DFT results

Compound & Symmetry & System & Theory & Remark & Result & measured \\
\hline
CuAl$_5$ & C2/m & - & PBEsol & - & D(E) averaged from about 0.2 eV below to about 0.2 eV above E$_F$ 0.375 states/eV per atom; G$_{VRH}$ 39.19 GPa; Young's modulus (Voigt–Reuss–Hill average) 103.3 GPa; isotropic Poisson ratio (VRH) 0.318; longitudinal acoustic velocity (polycrystalline average) 6.386 km/s; transverse sound velocity v$_t$ of the polycrystalline aggregate 3.300 km/s & - \\
In2PSb & C2/m & - & PET-MAD-S 1.6 (machine-learned potential) & - & atomic volume 24.4 A^3/atom & - \\
Li4Ag3AuS4 & C2/m & - & r2SCAN & - & harmonic average of the effective mass of holes over crystal directions 0.486 m_e; highest Γ-point phonon frequency of the simulation cell 413.6 cm⁻¹; mixing enthalpy with respect to Cmme LiAgS and Cmme LiAuS -5.019 meV atom⁻¹ & - \\
Al$_3$P$_2$As & P$\bar{4}$m2 & - & TASK & - & m$_e$* 0.33 m_e & - \\
TaZrC$_2$ & P$\bar{6}$ & - & PBEsol & - & D(E) averaged from about 0.4 eV below to about 0.4 eV above E$_F$ 0.612 states/eV per atom & - \\
tetragonal strontium tungstate & - & - & r2SCAN & - & lattice constant a 5.446 Å; length of lattice vector c 11.94 Å; crystal density 6.293 g/cm³; average nearest-neighbor distance 1.927 Å; average distance from W to its 4 nearest neighbors 1.796 Å & a = 5.4, c = 11.91 Å (scheelite type), density = 6.354 g/cm³ (scheelite) \\
BiGa$_2$Al$_3$As$_6$ & P3m1 & in the InGa$_2$Al$_3$As$_6$ lattice & HISS & - & calculated lowest direct bandgap 1.038 eV & - \\
YAgAl & P$\bar{6}$m2 & - & r2SCAN & - & D(E) averaged from about 0.4 eV below to about 0.4 eV above E$_F$ 0.512 states/eV per atom; intraband plasma frequency ω$_p$ (isotropic average) 3.505 eV; intraband plasma frequency ω$_p$ (E ∥ ab) 3.410 eV; c-axis unscreened plasma energy 3.686 eV; product of resistivity and electron mean free path, averaged over directions 22.55 10⁻¹⁶ Ω m²; ρ$_{0λ}$ within the basal plane 25.59 10⁻¹⁶ Ω m² & - \\
ScAuZnAl & F$\bar{4}$3m & - & PBEsol & - & C$_{44}$ 59.98 GPa; isotropic Poisson ratio (VRH) 0.357; longitudinal acoustic velocity (polycrystalline average) 4.394 km/s; transverse sound velocity v$_t$ of the polycrystalline aggregate 2.074 km/s; Debye characteristic temperature from elastic data 272.5 K & - \\
BSeF & Amm2 & - & HSE06+D3 & - & calculated band gap 3.18 eV & - \\
TiPt$_4$Al$_3$ & P4/mmm & - & r2SCAN+SOC & - & enthalpy of formation -0.97 eV atom⁻¹ & - \\
NaHf2N3 & P-3m1 & -0.5% biaxial strain in the (0001) plane & PET-MAD-S 1.6 (machine-learned potential) & without LO-TO splitting & highest optical phonon frequency at Γ 634 cm⁻¹ & - \\